[DFT-HSE06] monoclinic zirconium(IV) oxide (space group P21/c, no. 14), substitutional Ca impurity at the Zr site adjacent to a substitutional Ta impurity at the Zr site, charge -2, spin 1/2, about C1 symmetry, nucleus: Zr with 7 O at 2.07 to 2.27 Å, 3.46 Å from the atom with the most spin (remark: hardly checked against measurements for such a metal; the isotropic part lacks core polarization): Zr-91 spin-dipolar hyperfine constant A_dip (A∥ = A_iso + 2A_dip) = -0.53 MHz
[r²SCAN on HSE06 geometries] ordered Hf0.5Zr0.5O2 (space group Pc, no. 7), substitutional Y impurity at the Hf site adjacent to H at an interstitial site, polar orthorhombic phase, Hf and Zr in alternate (001) planes, charge -1, spin 1/2, about C1 symmetry, nucleus: Zr with 7 O at 2.03 to 2.30 Å, 3.55 Å from the atom with the most spin (remark: hardly checked against measurements for such a metal; this charge is never the stable one; the orbital term is left out, and may be large; the isotropic part lacks core polarization; in a test radical the isotropic part was over 25% off the all-electron value): Zr-91 spin-dipolar hyperfine constant A_dip (A∥ = A_iso + 2A_dip) = -0.67 MHz